DFT results

compound  case  functional  remark  isotropic ²⁷Al hyperfine coupling a [MHz]  axial ²⁷Al hyperfine coupling b (A∥ = a + 2b) [MHz]
wurtzite aluminum nitride  Cr_Al defect, charge +1, spin 1, about C3v symmetry, nucleus: Al with 4 N at 1.87 to 1.94 Å, 3.07 Å from the atom with the most spin, mean of 3 alike  hybrid DFT (HSE06)  the isotropic part lacks core polarization  7.95  1.06
α-alumina  Zn_Al–Hf_Al, charge -1, spin 1/2, about C1 symmetry, nucleus: Al with 6 O at 1.85 to 2.00 Å, 3.52 Å from the atom with the most spin  DD-PBE0 on HSE06 geometries  the isotropic part lacks core polarization  24.6  1.36